| Crystal | System | Method | Remark | Result |
|---|---|---|---|---|
| clean W(110) | reaction MoOCl4 → MoOCl3* + Cl* at a full inhibitor layer of acetic acid (bound by AcOH → C2H3O2* + ½ H2; 7.4 per nm²), less one molecule per cell,, 1.48 nm² surface unit cell, gas-phase pressure of 10 Pa | transition-state theory on r2SCAN+rVV10 | not checked against measurements; a product has no bond to the surface, and might desorb; each molecule is taken to wait as the bound ion; the adsorbed precursor is ionized, so this holds only at about one per cell; the inhibitors move aside, over an unknown barrier; the product can fall back, so it assumes a further step that takes 1 s; the top may be a constrained point on the way into the layer; with estimated vibrations | base-10 logarithm of the per-site net rate in s⁻¹ at 250 °C, assuming no competing reactions -7.0; base-10 logarithm of the per-site net rate in s⁻¹ at 400 °C, assuming no competing reactions -5.7; base-10 logarithm of the per-site net rate in s⁻¹ at 550 °C, assuming no competing reactions -4.9 |
| amorphous Si3N4 with surface densities of 4.3 NH2 and 4.3 NH per nm² | reaction N-[C2H6ClSi]* + Hf(NMe2)4 → N-Hf(NMe2)3* + [C2H6ClSi]NMe2 (Hf(NMe2)4 = tetrakis(dimethylamido)hafnium) at a full inhibitor layer of dichlorodimethylsilane (bound by SiMe2Cl2 + H* → SiC2H6Cl* + HCl; 2.6 per nm²), 1.16 nm² surface unit cell, gas-phase pressure of 10 Pa | transition-state theory on r2SCAN+rVV10 | not checked against measurements; from a constrained structure, not a true saddle; its edge-sharing tetrahedra may be unusually reactive; one patch of a glass that a learned potential made; the final products' energy is unknown; the slab has a lower form; with estimated vibrations | base-10 logarithm of the per-site net rate in s⁻¹ at 150 °C, assuming no competing reactions -53.8; base-10 logarithm of the per-site net rate in s⁻¹ at 250 °C, assuming no competing reactions -44.8; base-10 logarithm of the per-site net rate in s⁻¹ at 350 °C, assuming no competing reactions -38.7 |
| amorphous SiO2 film surface with an areal OH density of 4.1/nm² | reaction OctSH → C8H17S* + H* (by S-H scission, opening one of the surface's Si-O bonds; OctSH = 1-octanethiol), 2.90 nm² surface unit cell, gas-phase pressure of 10 Pa | transition-state theory on HSE06-D3(BJ)//r2SCAN+rVV10 | r2SCAN+rVV10 missed its lab check on sticking probabilities; a lower path may exist; one patch of a glass that a learned potential made; the product can fall back, so it assumes a further step that takes 1 s; the slab has a lower form; with estimated vibrations | base-10 logarithm of the per-site net rate in s⁻¹ at 150 °C, assuming no competing reactions -11.4; base-10 logarithm of the per-site net rate in s⁻¹ at 250 °C, assuming no competing reactions -11.8; base-10 logarithm of the per-site net rate in s⁻¹ at 350 °C, assuming no competing reactions -12.4; base-10 logarithm of the per-site net rate in s⁻¹ at 450 °C, assuming no competing reactions -12.8 |
| bare Ru(0001) | reaction HfCp(NMe2)3 → C11H22HfN3* + H* (by C-H scission; HfCp(NMe2)3 = (cyclopentadienyl)tris(dimethylamido)hafnium) at a full inhibitor layer of trimethoxy(propyl)silane (bound by Si(nPr)(OMe)3 → SiC6H15O3* + ½ H2; 1.9 per nm²), less one molecule per cell,, 1.57 nm² cell, gas at 10 Pa | transition-state theory on rev-vdW-DF2//r2SCAN+rVV10 | not checked against measurements; assumes that the H is carried off; with estimated vibrations | base-10 logarithm of the per-site net rate in s⁻¹ at 150 °C, assuming no competing reactions 4.1; base-10 logarithm of the per-site net rate in s⁻¹ at 250 °C, assuming no competing reactions 3.9; base-10 logarithm of the per-site net rate in s⁻¹ at 350 °C, assuming no competing reactions 2.5 |